Relaxed structures from a DFT study of a C vacancy near the interface of SiO2 on 4H-SiC(1-100)

They can include metastable forms and reference structures, such as a clean host or a free molecule. Learned potentials proposed many of the starting structures, and made any amorphous part.

A periodic cell (C79H4O69Si112, charge -2), relaxed in r2SCAN:
264
Lattice="12.3112 0 0 0 10.0772 0 -0.1149 0.7693 25.09" pbc="T T T"
O 8.842 2.01 0.136
Si 7.626 5.071 0.188
Si 4.552 5.338 0.191
C 7.835 6.937 0.165
C 4.681 7.294 0.212
H 3.021 10.067 0.181
Si 10.736 5.099 0.349
Si 1.466 5.343 0.316
C 1.518 7.229 0.251
C 10.787 6.987 0.36
Si 2.953 2.863 1.132
C 6.05 4.595 1.051
Si 6.022 2.588 1.205
Si 12.276 2.649 1.177
C 9.157 4.534 1.153
C 12.298 4.535 1.176
C 3.01 4.748 1.173
Si 6.355 7.674 1.173
Si 9.245 7.667 1.187
Si 3.096 7.811 1.156
Si 12.29 7.76 1.181
C 9.19 9.549 1.177
C 12.211 9.634 1.191
C 3.043 9.674 1.207
C 6.215 0.551 1.26
Si 9.148 2.733 1.586
Si 1.481 0.214 2.037
Si 4.552 0.368 2.035
C 1.489 2.103 2.04
C 4.367 2.223 2.038
Si 7.49 9.608 1.968
Si 10.693 0.153 2.105
C 10.794 2.028 2.1
Si 6.098 5.15 2.876
Si 9.173 5.175 2.928
C 6.124 7.02 2.937
C 3.049 7.148 2.932
C 12.282 7.09 2.942
Si 12.273 5.185 2.952
Si 3.042 5.258 2.95
C 9.209 7.07 2.959
Si 7.711 2.709 3.51
Si 1.502 2.697 3.823
Si 4.55 2.721 3.794
C 1.506 4.59 3.846
C 4.565 4.59 3.823
C 7.64 4.585 3.789
C 10.731 4.558 3.827
Si 1.506 7.744 3.82
Si 4.605 7.746 3.78
Si 7.652 7.659 3.84
Si 10.737 7.707 3.834
C 7.639 9.542 3.846
C 1.486 9.631 3.819
C 4.585 9.64 3.781
Si 10.723 2.662 3.852
C 10.724 9.588 3.859
C 6.132 2.054 4.606
Si 3.043 0.178 4.688
Si 6.119 0.181 4.665
Si 9.171 0.154 4.702
Si 12.265 0.171 4.717
C 9.179 2.027 4.711
C 3.026 2.068 4.716
C 12.28 2.064 4.733
Si 1.5 5.21 5.613
Si 4.588 5.215 5.574
Si 7.655 5.171 5.562
Si 10.731 5.192 5.59
C 1.505 7.106 5.611
C 4.59 7.114 5.583
C 7.67 7.061 5.62
C 10.743 7.084 5.615
Si 6.137 2.666 6.384
Si 3.036 2.685 6.468
Si 9.19 2.66 6.454
Si 12.269 2.682 6.489
C 3.047 4.58 6.5
C 6.115 4.556 6.456
C 9.201 4.553 6.48
C 12.265 4.573 6.507
Si 3.054 7.726 6.477
Si 6.133 7.721 6.464
Si 9.201 7.708 6.488
Si 12.272 7.719 6.496
C 3.038 9.612 6.477
C 6.127 9.608 6.465
C 9.202 9.592 6.495
C 12.272 9.606 6.499
C 7.652 2.048 7.342
C 4.593 2.057 7.308
Si 4.589 10.24 7.331
Si 7.663 10.235 7.349
C 1.49 2.059 7.372
C 10.739 2.06 7.399
Si 1.499 10.243 7.365
Si 10.735 10.24 7.379
Si 6.119 5.191 8.215
Si 9.203 5.192 8.249
C 6.137 7.088 8.246
Si 3.048 5.201 8.275
Si 12.256 5.2 8.278
C 3.053 7.096 8.275
C 9.208 7.088 8.276
C 12.268 7.095 8.294
Si 1.481 2.675 9.126
Si 4.594 2.681 9.056
Si 7.654 2.68 9.096
C 7.649 4.567 9.095
Si 1.507 7.721 9.149
Si 4.617 7.71 9.133
Si 7.67 7.72 9.142
C 4.59 9.594 9.116
C 7.673 9.606 9.141
Si 10.742 2.687 9.173
C 1.485 4.566 9.157
C 4.604 4.57 9.166
C 10.722 4.579 9.215
Si 10.724 7.723 9.179
C 1.494 9.607 9.157
C 10.748 9.612 9.175
C 3.052 2.025 9.913
C 6.103 2.046 9.956
C 9.185 2.054 10.018
Si 3.056 10.206 9.997
Si 6.123 10.239 9.982
Si 9.208 10.249 10.035
C -0.022 2.075 10.114
Si -0.032 10.248 10.076
Si 7.643 5.21 10.833
Si 1.479 5.214 10.912
C 1.513 7.105 10.938
C 4.658 7.092 10.932
C 7.675 7.109 10.941
Si 4.644 5.197 10.968
Si 10.712 5.234 11.01
C 10.707 7.127 11
Si 3.033 2.678 11.604
Si 6.063 2.654 11.7
C 3.03 4.566 11.747
Si 9.201 2.664 11.782
C 9.116 4.54 11.772
Si -0.035 7.742 11.81
Si 3.105 7.676 11.773
Si 6.169 7.779 11.827
C 3.069 9.548 11.793
C 6.132 9.654 11.76
C 9.214 9.671 11.838
Si -0.022 2.732 11.92
C 6.202 4.527 11.856
C -0.05 4.627 11.929
Si 9.17 7.793 11.873
C -0.026 9.604 11.885
C 1.607 2.03 12.647
C 4.512 2.07 12.592
C 7.596 2.097 12.628
Si 4.587 10.255 12.646
C 10.725 2.068 12.714
Si 1.563 10.203 12.679
Si 7.642 10.309 12.664
Si 10.754 10.273 12.784
O 8.693 4.922 13.149
O 3.273 6.909 13.238
O 12.238 7.085 13.32
Si 2.985 5.315 13.445
Si 7.148 4.426 13.511
O 6.377 7.481 13.467
O 8.97 7.546 13.516
Si 0.08 5.484 13.604
H 10.651 2.46 13.738
O 7.304 2.815 13.886
O 2.119 2.497 13.954
Si 3.761 2.757 14.118
H 4.62 9.804 14.055
O 1.559 5.225 14.197
O 1.715 9.704 14.219
O 7.604 9.71 14.188
O 3.998 4.386 14.328
Si 7.651 8.08 14.334
O 10.818 9.823 14.369
O 11.38 5.065 14.794
O 6.646 5.106 14.858
O 4.193 2.076 15.496
Si 1.756 9 15.664
O 2.785 7.74 15.758
O 7.649 7.815 15.934
Si 11.184 9.417 15.896
O 0.232 8.524 15.976
Si 11.326 4.687 16.362
Si 6.106 5.166 16.373
O 5.077 6.421 16.442
O 11.001 3.104 16.479
O 9.954 8.681 16.61
O 2.278 10.108 16.743
O 11.513 0.626 16.804
Si 3.993 7.537 16.836
Si 4.186 2.851 16.916
O 5.478 3.795 16.961
O 2.947 3.875 17.097
O 0.439 4.94 17.133
O 10.116 5.482 17.06
O 4.625 9.043 17.085
Si 8.501 8.359 17.243
O 7.414 5.281 17.268
Si 11.694 2.042 17.485
O 0.935 2.437 17.711
Si 3.584 10.162 17.716
Si 1.524 3.945 17.844
O 4.163 1.587 17.937
Si 8.799 5.545 18.003
O 7.781 9.65 17.963
O 3.285 7.113 18.233
O 8.673 7.151 18.346
O 11.044 2.151 18.949
O 8.92 4.362 19.117
O 3.181 9.608 19.183
O 1.792 4.362 19.376
Si 8.028 10.219 19.504
Si 3.346 8.034 19.575
O 9.603 9.811 19.621
O 7.9 1.806 19.761
O 4.822 7.818 20.172
Si 8.558 3.272 20.303
O 11.706 8.202 20.367
O 2.087 7.622 20.463
O 7.02 9.343 20.47
Si 11.28 2.194 20.557
Si 10.671 9.404 20.77
Si 1.203 4.385 20.89
O 0.198 3.121 21.022
O 11.526 0.678 21.072
O 9.899 2.831 21.1
O 0.376 5.779 21.058
Si 0.62 7.384 21.097
Si 6.099 8.127 21.122
O 6.892 6.719 21.293
O 7.757 4.222 21.369
O 2.438 4.214 21.944
O 9.666 9.002 21.953
Si 7.789 5.663 22.166
O 9.236 6.444 22.299
O 5.472 8.497 22.544
O 0.668 7.95 22.586
Si 9.362 7.894 23.067
O 2.955 9.084 23.191
Si 2.73 4.59 23.507
O 7.345 5.394 23.692
O 4.059 5.53 23.748
Si 1.416 8.861 23.684
Si 4.508 9.06 23.707
O 0.675 10.333 23.672
O 4.965 10.622 23.844
O 7.578 1.02 23.858
O 1.425 5.492 23.889
O 7.972 8.22 23.874
O 10.387 1.051 23.955
H 10.68 5.437 24.029
O 10.639 8.129 24.038
Si 6.123 1.457 24.54
Si 11.914 1.077 24.586
O 5.81 3.058 24.565
O 2.8 3.338 24.565
Si 8.95 1.24 24.726
O -0.099 2.685 24.769

A periodic cell (C79H4O69Si112, charge -1, net moment 1 μB), relaxed in r2SCAN:
264
Lattice="12.3112 0 0 0 10.0772 0 -0.1149 0.7693 25.09" pbc="T T T"
O 8.824 1.999 0.11
Si 7.629 5.067 0.189
Si 4.536 5.32 0.195
C 7.83 6.933 0.179
C 4.675 7.266 0.216
H 3.015 10.06 0.169
Si 1.455 5.343 0.314
C 1.509 7.229 0.253
Si 10.725 5.087 0.364
C 10.779 6.978 0.365
Si 5.924 2.591 1.057
Si 2.91 2.865 1.13
C 6.056 4.553 1.054
C 6.237 0.644 1.238
Si 12.246 2.647 1.18
C 9.142 4.515 1.181
C 12.289 4.53 1.182
C 2.997 4.744 1.178
Si 6.337 7.673 1.163
Si 9.246 7.662 1.189
Si 3.089 7.806 1.154
Si 12.284 7.757 1.184
C 9.172 9.543 1.171
C 12.2 9.633 1.191
C 3.049 9.674 1.196
Si 9.092 2.708 1.566
Si 7.469 9.642 1.949
Si 1.477 0.208 2.034
Si 4.554 0.381 2.022
C 1.462 2.096 2.043
C 4.35 2.238 2.019
Si 10.68 0.149 2.105
C 10.745 2.032 2.112
Si 6.104 5.146 2.885
Si 9.18 5.19 2.941
C 6.141 7.015 2.929
C 12.285 7.091 2.945
C 3.053 7.15 2.931
Si 12.276 5.188 2.956
Si 3.039 5.262 2.952
C 9.212 7.075 2.963
Si 7.76 2.702 3.643
Si 1.505 2.698 3.824
Si 4.549 2.731 3.781
C 1.508 4.59 3.848
C 4.567 4.596 3.822
C 7.65 4.58 3.808
C 10.734 4.562 3.834
Si 1.51 7.745 3.823
Si 4.61 7.746 3.776
Si 7.659 7.66 3.848
Si 10.745 7.708 3.841
C 7.642 9.547 3.827
C 1.49 9.631 3.815
C 4.595 9.646 3.764
Si 10.747 2.667 3.864
C 10.726 9.589 3.858
C 6.152 2.064 4.581
Si 9.179 0.147 4.704
Si 3.048 0.178 4.683
Si 6.126 0.177 4.658
Si 12.271 0.17 4.72
C 9.207 2.033 4.732
C -0.021 2.064 4.735
C 3.039 2.069 4.706
Si 1.504 5.214 5.617
Si 4.589 5.222 5.579
Si 7.66 5.184 5.583
Si 10.738 5.198 5.602
C 1.51 7.109 5.611
C 4.596 7.121 5.577
C 7.676 7.072 5.622
C 10.748 7.089 5.618
Si 6.145 2.677 6.389
Si 3.043 2.691 6.465
Si 9.206 2.671 6.481
Si 12.278 2.687 6.495
C 3.052 4.584 6.498
C 6.118 4.565 6.457
C 9.207 4.561 6.487
C 12.271 4.577 6.509
Si 3.058 7.731 6.479
Si 6.136 7.73 6.467
Si 9.209 7.715 6.496
Si 12.279 7.723 6.502
C 3.045 9.617 6.47
C 6.131 9.619 6.457
C 9.205 9.601 6.493
C 12.277 9.61 6.498
C 4.603 2.061 7.298
C 7.658 2.057 7.341
Si 4.593 10.244 7.332
C 1.5 2.063 7.367
C 10.749 2.065 7.404
Si 1.506 10.247 7.367
Si 7.667 10.241 7.353
Si 10.743 10.244 7.385
Si 6.122 5.2 8.221
C 6.142 7.097 8.243
Si 3.053 5.207 8.278
Si 9.209 5.202 8.259
Si 12.262 5.207 8.284
C -0.038 7.1 8.294
C 3.059 7.102 8.272
C 9.214 7.096 8.277
Si 1.489 2.68 9.128
Si 4.601 2.687 9.056
Si 7.659 2.687 9.105
C 7.654 4.574 9.096
Si 4.621 7.715 9.136
Si 7.674 7.728 9.147
C 4.596 9.6 9.112
C 7.677 9.613 9.138
Si 10.75 2.693 9.183
C 1.49 4.571 9.155
C 4.609 4.576 9.164
C 10.727 4.585 9.216
Si 1.513 7.726 9.152
Si 10.73 7.729 9.185
C 1.501 9.613 9.154
C 10.753 9.617 9.174
C 3.06 2.031 9.908
C 6.109 2.052 9.954
C 9.191 2.06 10.018
Si 3.062 10.211 9.999
Si 6.127 10.245 9.984
Si 9.213 10.254 10.039
C -0.014 2.08 10.113
Si -0.025 10.253 10.079
Si 7.647 5.216 10.838
Si 1.485 5.219 10.916
C 1.518 7.11 10.936
C 4.663 7.097 10.929
C 7.68 7.115 10.939
Si 4.648 5.203 10.973
Si 10.718 5.24 11.017
C 10.712 7.133 11.001
Si 3.04 2.683 11.604
Si 6.067 2.66 11.704
C 3.036 4.572 11.746
Si 9.206 2.669 11.787
C 9.12 4.546 11.774
Si -0.03 7.747 11.812
Si 3.11 7.681 11.774
Si 6.173 7.785 11.829
C 3.074 9.553 11.791
C 6.137 9.659 11.758
C 9.219 9.676 11.837
Si -0.016 2.737 11.924
C 6.206 4.533 11.855
C -0.044 4.633 11.93
Si 9.174 7.799 11.876
C -0.021 9.61 11.883
C 1.613 2.034 12.644
C 4.517 2.074 12.59
C 7.601 2.101 12.628
Si 4.591 10.26 12.647
C 10.732 2.072 12.714
Si 1.568 10.206 12.682
Si 7.647 10.313 12.667
Si 10.759 10.277 12.787
O 8.696 4.927 13.148
O 3.28 6.913 13.235
O 12.243 7.09 13.319
Si 2.991 5.32 13.449
Si 7.151 4.432 13.516
O 6.38 7.484 13.464
O 8.972 7.549 13.514
Si 0.084 5.489 13.61
H 10.659 2.464 13.738
O 2.124 2.503 13.948
O 7.306 2.819 13.884
Si 3.767 2.76 14.12
H 4.625 9.806 14.054
O 1.564 5.23 14.197
O 1.721 9.703 14.217
O 7.607 9.711 14.188
O 4.005 4.388 14.326
Si 7.652 8.081 14.336
O 10.82 9.821 14.367
O 11.38 5.069 14.794
O 6.648 5.112 14.86
O 4.195 2.073 15.495
Si 1.756 8.998 15.665
O 2.786 7.737 15.755
O 7.647 7.812 15.934
Si 11.184 9.414 15.896
O 0.232 8.521 15.97
Si 11.326 4.686 16.363
Si 6.106 5.164 16.376
O 5.075 6.416 16.443
O 11.003 3.102 16.474
O 9.952 8.678 16.607
O 2.278 10.105 16.744
O 11.513 0.623 16.801
Si 3.991 7.532 16.835
Si 4.189 2.846 16.918
O 5.481 3.79 16.958
O 2.95 3.87 17.096
O 0.442 4.939 17.129
O 10.116 5.477 17.064
O 4.624 9.036 17.087
Si 8.501 8.355 17.243
O 7.414 5.279 17.27
Si 11.693 2.039 17.482
O 0.933 2.435 17.712
Si 3.585 10.157 17.717
Si 1.525 3.942 17.839
O 4.166 1.581 17.938
Si 8.799 5.542 18.005
O 7.777 9.644 17.964
O 3.278 7.107 18.232
O 8.673 7.148 18.349
O 11.039 2.144 18.946
O 8.913 4.361 19.125
O 3.182 9.603 19.186
O 1.79 4.361 19.373
Si 8.02 10.214 19.503
Si 3.34 8.028 19.571
O 9.594 9.806 19.628
O 7.891 1.799 19.765
O 4.814 7.803 20.176
Si 8.555 3.263 20.302
O 11.697 8.194 20.367
O 2.082 7.619 20.468
O 7.015 9.333 20.473
Si 11.276 2.186 20.551
Si 10.665 9.4 20.769
Si 1.195 4.379 20.88
O 0.193 3.115 21.022
O 11.523 0.672 21.075
O 9.895 2.82 21.101
O 0.37 5.773 21.06
Si 0.613 7.378 21.091
Si 6.097 8.111 21.112
O 6.895 6.706 21.296
O 7.758 4.207 21.383
O 2.427 4.208 21.943
O 9.667 8.999 21.963
Si 7.79 5.65 22.164
O 9.234 6.435 22.315
O 5.477 8.466 22.548
O 0.655 7.943 22.585
Si 9.362 7.888 23.069
O 2.95 9.059 23.193
Si 2.712 4.583 23.5
O 7.35 5.386 23.702
Si 1.406 8.852 23.676
Si 4.502 9.018 23.697
O 0.678 10.332 23.677
O 7.572 1.008 23.832
O 4.051 5.51 23.759
O 1.417 5.495 23.891
O 7.977 8.218 23.894
O 4.96 10.575 23.864
O 10.382 1.036 23.95
H 10.644 5.42 24.045
O 10.641 8.115 24.045
Si 6.116 1.44 24.494
O 5.732 3.034 24.458
Si 11.909 1.071 24.581
O 2.768 3.335 24.569
Si 8.943 1.224 24.705
O 12.184 2.682 24.777

A periodic cell (C79H4O69Si112, charge -1, net moment 1 μB), relaxed in r2SCAN:
264
Lattice="12.3112 0 0 0 10.0772 0 -0.1149 0.7693 25.09" pbc="T T T"
O 8.876 2.058 0.096
C 4.586 7.197 0.143
Si 7.628 5.165 0.203
Si 4.522 5.286 0.163
C 7.75 7.077 0.214
C 1.476 7.192 0.238
H 3.025 10.034 0.176
Si 1.469 5.3 0.311
Si 10.74 5.151 0.351
C 10.739 7.046 0.381
C 6.058 4.594 1.037
Si 3.016 2.785 1.115
C 9.161 4.591 1.143
Si 3.047 7.766 1.127
Si 6.152 7.773 1.056
Si 6.07 2.686 1.156
Si 12.298 2.661 1.171
C 12.297 4.546 1.175
C 3.028 4.68 1.173
Si 9.205 7.759 1.222
Si 12.272 7.769 1.191
C 3.027 9.63 1.198
C 6.138 9.642 1.167
C 9.177 9.635 1.24
C 12.219 9.645 1.201
Si 9.143 2.776 1.562
Si 1.489 0.202 2.042
Si 4.579 0.203 2.022
C 1.531 2.094 2.033
C 4.51 2.095 1.994
Si 7.623 0.199 2.148
Si 10.716 0.19 2.123
C 10.802 2.07 2.102
Si 3.055 5.247 2.939
Si 6.125 5.212 2.868
Si 9.184 5.232 2.926
C 3.058 7.136 2.914
C 6.15 7.113 2.852
C 12.292 7.103 2.948
Si 12.287 5.201 2.951
C 9.222 7.115 2.97
Si 7.829 2.688 3.556
Si 1.536 2.705 3.816
Si 4.607 2.701 3.773
C 1.522 4.595 3.839
C 4.595 4.595 3.793
C 7.651 4.608 3.789
C 10.74 4.585 3.823
Si 1.521 7.747 3.821
Si 7.67 7.717 3.822
Si 10.756 7.734 3.845
Si 4.613 7.75 3.775
C 1.508 9.635 3.822
C 4.6 9.635 3.803
Si 10.773 2.688 3.856
C 7.671 9.575 3.889
C 10.75 9.614 3.873
C 6.198 2.075 4.575
Si -0.019 0.183 4.728
Si 3.061 0.183 4.692
Si 6.144 0.189 4.689
Si 9.209 0.173 4.74
C 0.009 2.079 4.728
C 3.073 2.078 4.694
C 9.241 2.054 4.727
Si 1.518 5.221 5.61
Si 4.604 5.218 5.566
Si 7.669 5.202 5.564
Si 10.748 5.215 5.595
C 1.522 7.116 5.608
C 4.609 7.116 5.568
C 7.679 7.094 5.602
C 10.759 7.106 5.618
Si 6.174 2.691 6.379
C 6.133 4.576 6.449
Si -0.014 2.7 6.489
Si 3.066 2.698 6.458
Si 9.223 2.69 6.471
C -0.027 4.59 6.501
C 3.067 4.59 6.489
C 9.217 4.581 6.478
Si -0.02 7.736 6.501
Si 3.072 7.736 6.474
Si 6.148 7.738 6.463
Si 9.215 7.73 6.49
C -0.017 9.623 6.504
C 3.058 9.624 6.477
C 6.14 9.628 6.476
C 9.226 9.615 6.513
C 4.625 2.071 7.291
C 7.68 2.069 7.339
Si 4.605 10.254 7.34
C 1.521 2.073 7.361
C 10.768 2.08 7.4
Si 1.521 10.256 7.372
Si 7.683 10.254 7.36
Si 10.761 10.258 7.394
Si 6.136 5.21 8.214
C 6.154 7.106 8.24
Si -0.037 5.218 8.278
Si 3.068 5.215 8.271
Si 9.219 5.215 8.251
C -0.025 7.111 8.292
C 3.073 7.11 8.268
C 9.223 7.108 8.273
Si 1.505 2.69 9.122
Si 4.618 2.696 9.051
Si 7.675 2.697 9.102
C 1.504 4.581 9.149
C 7.667 4.585 9.091
Si 1.526 7.736 9.15
Si 4.634 7.724 9.133
Si 7.686 7.738 9.145
C 4.608 9.609 9.117
C 7.691 9.624 9.143
Si 10.765 2.704 9.179
C 4.622 4.585 9.158
C 10.739 4.596 9.211
Si 10.741 7.74 9.182
C 1.514 9.622 9.157
C 10.768 9.628 9.179
C 3.076 2.04 9.902
C 6.124 2.061 9.951
C 9.207 2.071 10.017
Si 3.075 10.22 10.001
Si 6.14 10.255 9.986
Si 9.226 10.264 10.041
C 0.001 2.09 10.109
Si -0.011 10.263 10.08
Si 7.658 5.226 10.835
Si 1.496 5.228 10.912
C 1.53 7.119 10.933
C 4.675 7.105 10.926
C 7.691 7.124 10.937
Si 4.66 5.211 10.968
Si 10.729 5.25 11.013
C 10.723 7.142 10.998
Si 3.053 2.691 11.599
Si 6.08 2.668 11.7
C 3.047 4.579 11.741
Si 9.219 2.679 11.786
C 9.131 4.555 11.772
Si 3.122 7.689 11.772
Si -0.018 7.756 11.809
Si 6.184 7.793 11.826
C 3.086 9.561 11.793
C 6.148 9.667 11.76
C 9.23 9.685 11.837
Si -0.003 2.747 11.92
C 6.217 4.541 11.851
C -0.034 4.642 11.926
Si 9.185 7.808 11.874
C -0.01 9.619 11.883
C 1.626 2.042 12.64
C 4.53 2.082 12.586
C 7.614 2.11 12.626
Si 4.603 10.268 12.648
C 10.745 2.081 12.712
Si 1.578 10.215 12.68
Si 7.658 10.322 12.668
Si 10.77 10.285 12.785
O 8.706 4.937 13.146
O 3.292 6.918 13.231
O -0.056 7.099 13.316
Si 3 5.325 13.445
Si 7.161 4.441 13.514
O 6.388 7.49 13.462
O 8.98 7.558 13.513
Si 0.093 5.499 13.609
H 10.674 2.474 13.736
O 2.137 2.51 13.944
O 7.317 2.829 13.882
Si 3.78 2.765 14.116
H 4.636 9.816 14.055
O 1.573 5.235 14.193
O 1.722 9.716 14.218
O 7.616 9.718 14.188
O 4.015 4.394 14.324
Si 7.66 8.088 14.334
O 10.822 9.823 14.363
O 11.388 5.088 14.796
O 6.651 5.116 14.859
O 4.21 2.072 15.486
O 2.789 7.741 15.737
Si 1.756 8.999 15.659
O 7.649 7.816 15.932
Si 11.185 9.413 15.891
O 0.233 8.519 15.964
Si 11.331 4.689 16.362
Si 6.108 5.163 16.375
O 5.071 6.412 16.449
O 11.014 3.103 16.454
O 9.952 8.683 16.608
O 2.277 10.101 16.745
O 11.519 0.622 16.793
Si 3.982 7.528 16.827
Si 4.195 2.839 16.912
O 5.484 3.788 16.959
O 2.95 3.859 17.078
O 0.447 4.937 17.13
O 10.12 5.465 17.081
O 4.62 9.028 17.09
Si 8.499 8.36 17.243
O 7.417 5.278 17.268
Si 11.693 2.04 17.469
O 0.932 2.432 17.714
Si 3.583 10.152 17.718
Si 1.532 3.936 17.83
O 4.167 1.575 17.933
Si 8.796 5.541 18.013
O 7.768 9.646 17.964
O 3.24 7.106 18.211
O 8.673 7.15 18.346
O 11.023 2.146 18.927
O 8.895 4.37 19.146
O 3.176 9.596 19.186
O 1.814 4.35 19.363
Si 8.01 10.213 19.505
Si 3.327 8.016 19.555
O 9.584 9.799 19.619
O 7.887 1.8 19.784
O 4.818 7.776 20.117
Si 8.557 3.265 20.323
O 11.685 8.175 20.348
Si 11.277 2.174 20.53
O 2.078 7.613 20.471
O 7 9.328 20.471
Si 10.664 9.391 20.753
Si 1.205 4.356 20.864
O 11.533 0.657 21.043
O 0.202 3.095 20.993
O 0.377 5.748 21.041
O 9.906 2.809 21.099
Si 0.6 7.356 21.074
Si 6.091 8.078 21.07
O 6.921 6.692 21.246
O 7.788 4.208 21.431
O 2.431 4.162 21.932
O 9.667 9.019 21.956
Si 7.804 5.675 22.173
O 9.238 6.471 22.338
O 5.432 8.354 22.509
O 0.603 7.902 22.577
Si 9.359 7.931 23.084
O 2.894 9.017 23.126
Si 2.732 4.519 23.488
Si 4.439 8.947 23.62
O 4.084 5.426 23.737
O 7.329 5.476 23.716
Si 1.364 8.815 23.659
O 0.667 10.306 23.676
O 4.95 10.503 23.736
O 7.622 0.929 23.898
O 1.446 5.437 23.893
O 7.972 8.251 23.903
O 10.403 1.049 23.97
H 10.693 5.506 24.028
O 10.633 8.183 24.06
Si 6.138 1.132 24.582
Si 11.93 1.076 24.591
O 2.836 3.268 24.553
Si 8.981 1.264 24.745
O 5.883 2.735 24.745
O -0.076 2.684 24.771
